Computed values

compound & system & functional & remark & magnetic moment of Be at its equilibrium site [μB] & first-neighbour distance of the Be atom at its local energy minimum [Å] \\
\hline
interstitial Be in amorphous Ru₅₀Zr₅₀ & relaxation started from the biggest holes in the network, averaged over sites & r2SCAN & a learned potential made the glass & 0 & 2.25 \\